optB88-vdW//rev-vdW-DF2 predicts that the reaction 1/2 [RhCl(PF3)2]2(g) → Rh(s) + 2 PF3(g) + Cl(g) (remark: this method missed its lab check, putting depositions too far uphill) has an E_elec(products) − E_elec(reactants) of 3.33 eV, a free energy of reaction, ΔG_r, at 200 °C and a partial pressure of 1 bar for each gas of 1.44 eV, a free energy of reaction, ΔG_r, at 300 °C and a partial pressure of 1 bar for each gas of 1.08 eV and a free energy of reaction, ΔG_r, at 400 °C and a partial pressure of 1 bar for each gas of 0.73 eV.
optB88-vdW//rev-vdW-DF2 gives the reaction Ru(tmm)(CO)3(g) + 11 H2O(g) → Ru(s) + 7 CO2(g) + 14 H2(g) (tmm: trimethylenemethane) (remark: this method missed its lab check, putting depositions too far uphill) an E_elec(products) − E_elec(reactants) of 3.16 eV, a free energy of reaction, ΔG_r, at 200 °C and a partial pressure of 1 bar for each gas of -3.69 eV, a free energy of reaction, ΔG_r, at 300 °C and a partial pressure of 1 bar for each gas of -4.61 eV and a free energy of reaction, ΔG_r, at 400 °C and a partial pressure of 1 bar for each gas of -5.57 eV.
r2SCAN+rVV10//rev-vdW-DF2 predicts that the reaction MoO2Br2(g) + 3/2 Si2H6(g) → Mo(s) + SiBr2(g) + 2 SiO(g) + 9/2 H2(g) (remark: this method missed its lab check, putting depositions too far uphill) has an E_elec(products) − E_elec(reactants) of 3.84 eV, a free energy of reaction, ΔG_r, at 200 °C and a partial pressure of 1 bar for each gas of 0.64 eV, a free energy of reaction, ΔG_r, at 300 °C and a partial pressure of 1 bar for each gas of 0.03 eV and a free energy of reaction, ΔG_r, at 400 °C and a partial pressure of 1 bar for each gas of -0.58 eV.